Simulation summary

When YLuO3 (C2/m, #12) is calculated with r2SCAN meta-GGA, the static εr is 20.9.